Calculated properties

* monoclinic SbAs7 [Pm]: PBE+D3(BJ) (remark: doubtful) mean density of states in a window of roughly ±0.4 eV centred on EF 0.135 states/eV per atom
* hexagonal MgAl3B8 [P6/mmm], substitutional Pb impurity at the Mg site (Pb_Mg), 1/4 substitution: rSCAN (remark: doubtful: the k-mesh, or the interpolation on it, may be too coarse) mean density of states in a window of roughly ±0.4 eV centred on EF 0.118 states/eV per atom
* rhombohedral CSi3 [R3m], substitutional B impurity at the Si site (B_Si) (next to 1 C), 1/21 substitution: PBE (remark: doubtful) mean density of states in a window of roughly ±0.4 eV centred on EF 0.184 states/eV per atom
* ε-titanium hydride [I4/mmm], substitutional O impurity at the H site (O_H), 12.5% O doping: PBEsol mean density of states in a window of roughly ±0.4 eV centred on EF 0.338 states/eV per atom
* TaNb3N4 [P-6m2], C substituting for N (next to 6 Nb), 1 in 16: vdW-DF-cx (remark: doubtful) mean density of states in a window of roughly ±0.4 eV centred on EF 0.178 states/eV per atom
* Sn5GeSi4 [Cm], neutral Li interstitial, 30-atom cell: r²SCAN mean density of states in a window of roughly ±0.4 eV centred on EF 0.200 states/eV per atom
* briartite (Cu2FeGeS4), neutral Fe-on-Ge antisite defect (Fe_Ge), supercell of 32 atoms: r²SCAN (remark: not the ground state) mean density of states in a window of roughly ±0.4 eV centred on EF 0.264 states/eV per atom, near-EF spin polarization -14.57 %, net spin magnetisation per cell 20.26 μB, highest spin magnetic moment among all atomic sites 3.515 μB
* Sc2Ni2Sn [P4/mbm], neutral Sn vacancy, 30-atom cell: PBEsol mean density of states in a window of roughly ±0.4 eV centred on EF 0.687 states/eV per atom
* hexagonal ScBC [P6_3/mmc]: LDA mean density of states in a window of roughly ±0.4 eV centred on EF 0.145 states/eV per atom
* orthorhombic ordered Ta0.2Nb0.8N [Amm2], substitutional F impurity at the N site (F_N) (site 3 of 5), 20% F doping: PBE mean density of states in a window of roughly ±0.4 eV centred on EF 0.323 states/eV per atom
* rhombohedral Au5Sb [R32]: LDA mean density of states in a window of roughly ±0.4 eV centred on EF 0.294 states/eV per atom
* rhombohedral TlBPAs [R3m], substitutional Ge impurity at the As site (Ge_As), 25% Ge doping: PBEsol mean density of states in a window of roughly ±0.4 eV centred on EF 0.182 states/eV per atom
* rutile iridium oxide, substitutional F impurity at the O site (F_O), 1/16 substitution: PBE mean density of states in a window of roughly ±0.4 eV centred on EF 0.458 states/eV per atom
* hexagonal palladium monotelluride: r²SCAN mean density of states in a window of roughly ±0.4 eV centred on EF 0.487 states/eV per atom
* orthorhombic NbPt2Al3 [Pmc2_1], substitutional Ga impurity at the Pt site (Ga_Pt) (11-fold site), 1/8 substitution: PBE mean density of states in a window of roughly ±0.4 eV centred on EF 0.465 states/eV per atom
* monoclinic Fe3CoPt5Ni3 [P2/m]: PBE mean density of states in a window of roughly ±0.4 eV centred on EF 0.845 states/eV per atom, near-EF spin polarization -44.70 %, highest spin magnetic moment among all atomic sites 3.173 μB
* rock-salt protactinium nitride, substitutional Y impurity at the Pa site (Y_Pa), 1/27 substitution: PBEsol mean density of states in a window of roughly ±0.4 eV centred on EF 0.749 states/eV per atom
* NiPd [R-3m]: PBEsol mean density of states in a window of roughly ±0.4 eV centred on EF 1.468 states/eV per atom, near-EF spin polarization -60.30 %, highest spin magnetic moment among all atomic sites 0.818 μB
* orthorhombic Ru2TaNbO8 [Immm]: LDA mean density of states in a window of roughly ±0.4 eV centred on EF 0.645 states/eV per atom
* trigonal Pt2CuAl6 [P-3m1], neutral Pt-on-Al antisite defect (Pt_Al) (next to 6 Al, 3 Cu and 1 Pt), supercell of 36 atoms: optB88-vdW mean density of states in a window of roughly ±0.4 eV centred on EF 0.361 states/eV per atom
* tetragonal Ta3Al5 [P4/mmm], substitutional Si impurity at the Al site (Si_Al) (next to 8 Al and 4 Ta), 20% Si doping: SCAN mean density of states in a window of roughly ±0.4 eV centred on EF 0.463 states/eV per atom
* orthorhombic ordered Ba0.5Ca0.5Al4 [Cmmm], substitutional Rb impurity at the Ba site (Rb_Ba), 1/4 substitution: PBE mean density of states in a window of roughly ±0.4 eV centred on EF 0.285 states/eV per atom
* cubic LaPt4In [F-43m], neutral In-on-Pt antisite defect (In_Pt), supercell of 24 atoms: PBEsol mean density of states in a window of roughly ±0.4 eV centred on EF 0.479 states/eV per atom
* monoclinic Si6GeC2Sn3 [Cm]: rev-vdW-DF2 (remark: doubtful) mean density of states in a window of roughly ±0.4 eV centred on EF 0.315 states/eV per atom